Calculated properties

| Crystal | Symmetry | System | Theory | Remark | Result |
|---|---|---|---|---|---|
| FFeO3Te | P21/c | (001)-oriented surface, 6.2 Å thick film | HSE06 | not the ground state | mean nearest-neighbour (NN) spacing 1.872 angstrom; slab thickness between the outermost nuclei 4.325 angstrom; minimum nearest-neighbour distance 1.835 angstrom |
| Co3TaTi2 | P4/mmm | (101)-oriented surface, 11.0 Å thick film | r²SCAN | - | mean nearest-neighbour (NN) spacing 2.503 angstrom; slab thickness between the outermost nuclei 10.22 angstrom; minimum nearest-neighbour distance 2.432 angstrom |
| Ru2Si2Zr | I4/mmm | (100)-oriented surface, 8.1 Å thick film | r²SCAN | - | mean nearest-neighbour (NN) spacing 2.457 angstrom; slab thickness between the outermost nuclei 6.225 angstrom; minimum nearest-neighbour distance 2.310 angstrom |
| Si2TaTi | - | (11-20)-oriented slab, approx. thickness: 7 Å, orientation: {110} (parent cubic basis), substitution: C for outermost Si | PBEsol | - | mean nearest-neighbour (NN) spacing 2.184 angstrom; thickness between the outermost atoms 5.006 angstrom; nearest-neighbour distance from a substitution site to the rest of the slab 2.047 angstrom |
| AuBi2Ni | P-3m1 | (10-10)-oriented surface, 3.8 Å thick film | r²SCAN | - | mean nearest-neighbour (NN) spacing 2.692 angstrom; slab thickness between the outermost nuclei 2.130 angstrom; minimum nearest-neighbour distance 2.681 angstrom |
| YPd2Si | P63/mmc | (10-10) surface, 7.3 Å film | r²SCAN | - | mean nearest-neighbour (NN) spacing 2.573 angstrom; slab thickness between the outermost nuclei 5.963 angstrom; minimum nearest-neighbour distance 2.468 angstrom |
| Al3CuNi2 | P4/mmm | (110)-oriented surface, 8.2 Å thick film | r²SCAN | - | mean nearest-neighbour (NN) spacing 2.449 angstrom; slab thickness between the outermost nuclei 6.283 angstrom; minimum nearest-neighbour distance 2.375 angstrom |
| Ga5NiPdSr | Imm2 | (010)-oriented surface, 14.2 Å thick film | r²SCAN | - | mean nearest-neighbour (NN) spacing 2.513 angstrom; slab thickness between the outermost nuclei 13.18 angstrom; minimum nearest-neighbour distance 2.267 angstrom |
| AgBaF6 | R-3m | (11-20)-oriented surface, 3.8 Å thick film | r²SCAN | - | mean nearest-neighbour (NN) spacing 2.075 angstrom; slab thickness between the outermost nuclei 2.631 angstrom; minimum nearest-neighbour distance 1.933 angstrom |
| AgRh2Sr6 | P-31m | (11-20)-oriented surface, 14.7 Å thick film | r²SCAN | - | mean nearest-neighbour (NN) spacing 2.910 angstrom; slab thickness between the outermost nuclei 13.34 angstrom; minimum nearest-neighbour distance 2.729 angstrom |
| delta-Al3Pd2 | - | (10-10)-oriented surface, 7.3 Å thick film | r²SCAN | - | mean nearest-neighbour (NN) spacing 2.485 angstrom; slab thickness between the outermost nuclei 5.881 angstrom; minimum nearest-neighbour distance 2.438 angstrom |
| Hf2S3 | R-3 | (11-20)-oriented surface, 6.1 Å thick film | r²SCAN | - | mean nearest-neighbour (NN) spacing 2.469 angstrom; slab thickness between the outermost nuclei 5.608 angstrom; minimum nearest-neighbour distance 2.395 angstrom |